Simulation summary

According to r²SCAN, the (103) surface of HoNi2Al5 in Immm (no spin) has a surface energy of 1.4 J/m².
At the r²SCAN level, the (201) face of HfZr<sub>4</sub>TiSi<sub>4</sub> (hafnium zirconium titanium silicide) in P4/m, #83 shows a surface energy of 2.0 J/m².
According to r²SCAN, the (100) surface of B4PF9 in Pnma has a surface energy of 0.0 J/m².
At the r²SCAN level, the (112) surface of Sr5Si3 in I4/mcm shows a surface energy of 0.6 J/m².
According to r²SCAN, the NiAs-type titanium monosulphide (10-10) surface has a surface energy of 1.2 J/m².
At the r²SCAN level, the (100) face of NaPaO<sub>3</sub> (sodium protactinium oxide) in Pm-3m, #221 (remark: may be polar) shows a surface energy of 1.4 J/m².
According to RPBE, the (100) face of CuSn<sub>2</sub>As<sub>3</sub> (copper tin arsenide) in Cc, #9 has a surface energy of 0.4 J/m².
At the r²SCAN level, the (101) surface of Ti4ON in I41md shows a surface energy of 1.9 J/m².
According to r²SCAN, the (20-1) face of BiGa<sub>7</sub>Al<sub>24</sub>N<sub>32</sub> (bismuth gallium aluminum nitride) in Cm, #8 (remark: may be polar) has a surface energy of 2.5 J/m².
According to r²SCAN, the (110) face of Ti-Mo-In compound Ti<sub>2</sub>MoIn in Fm-3m, #225 has a surface energy of 2.0 J/m².
At the r²SCAN level, the (010) face of Pd<sub>3</sub>Se<sub>4</sub> (palladium selenide) in Cmcm, #63 shows a surface energy of 0.0 J/m².
According to r²SCAN, the Ag<sub>4</sub>HgSi<sub>2</sub>S<sub>7</sub> (110) surface in Cc, #9 has a surface energy of 0.3 J/m².
According to r²SCAN, the (10-10) surface of Nb2PdAl3 in P63/mmc has a surface energy of 2.2 J/m².
According to r2SCAN+U, the Ca<sub>3</sub>Ni<sub>4</sub>V(SO<sub>4</sub>)<sub>8</sub> (110) surface in C2/m, #12 has a surface energy of 0.6 J/m².
At the r²SCAN level, the (001) face of Nd-Ni-Ga compound Nd<sub>3</sub>Ni<sub>2</sub>Ga<sub>3</sub> in Cmcm, #63 (spin polarization neglected) shows a surface energy of 1.0 J/m².
At the r²SCAN level, the (112) surface of Sc4ZrN5 in I4/mmm shows a surface energy of 1.8 J/m².
At the r2SCAN+D4 level, the ordered Bi<sub>2</sub>Se<sub>1.5</sub>S<sub>1.5</sub> (012) surface in Pmc2<sub>1</sub>, #26 shows a surface energy of 0.4 J/m².
According to r²SCAN, the (001) face of Y-In compound Y<sub>2</sub>In in P6<sub>3</sub>/mmc, #194 has a surface energy of 1.2 J/m².
According to GGA-PBEsol, the (112) face of Ti<sub>5</sub>N<sub>2</sub> (titanium nitride) in C2/c, #15 has a surface energy of 2.4 J/m².
According to r²SCAN, the (130) face of Cs<sub>2</sub>ZrAs<sub>2</sub> (cesium zirconium arsenide) in Ibam, #72 has a surface energy of 0.2 J/m².
According to r²SCAN, the (103) face of KBa<sub>7</sub>W<sub>8</sub>O<sub>32</sub> (potassium barium tungsten oxide) in I-4, #82 has a surface energy of 0.5 J/m².
According to r2SCAN+rVV10, the CNSOF<sub>5</sub> (201) surface in Pnma, #62 has a surface energy of 0.1 J/m².
At the r²SCAN level, the Pb<sub>16</sub>PtZr<sub>12</sub>Ti<sub>3</sub>O<sub>48</sub> (101) surface in P1, #1 (remark: perhaps lowered by a distortion) shows a surface energy of 1.0 J/m².
At the GGA-PBEsol level, the (102) face of Ba-Zn-Bi compound BaZnBi<sub>2</sub> in I4/mmm, #139 shows a surface energy of 0.5 J/m².
At the r²SCAN level, the (310) face of Mn<sub>2</sub>Al<sub>2</sub>Ge (manganese aluminum germanide) in C2/m, #12 shows a surface energy of 1.3 J/m².
According to r²SCAN, the Nb<sub>5</sub>Ge<sub>3</sub>B (11-20) surface in P6<sub>3</sub>/mcm, #193 has a surface energy of 2.1 J/m².
According to r²SCAN, the (103) surface of Ru4AlGe3 in P4/mmm has a surface energy of 1.8 J/m².
At the r2SCAN+rVV10 level, the (110) face of Ba-In-Bi compound Ba<sub>5</sub>In<sub>2</sub>Bi<sub>6</sub> in Pbam, #55 shows a surface energy of 0.6 J/m².
According to r²SCAN, the (10-14) surface of calcite CaCO3 in R-3c has a surface energy of 0.5 J/m². Measurements on it find a surface energy of 0.23 J/m² (calcite, single crystal, (10-14) face, cleavage).
According to r²SCAN, the Cu<sub>2</sub>CdGeSe<sub>2</sub>S<sub>2</sub> (100) surface in C2, #5 (remark: may be polar) has a surface energy of 0.9 J/m².
At the r²SCAN level, the (201) face of YNiGe (yttrium nickel germanide) in Pnma, #62 (spin polarization neglected) shows a surface energy of 1.4 J/m².
According to r2SCAN+rVV10, the (001) surface of Eu in Cmme has a surface energy of 0.7 J/m².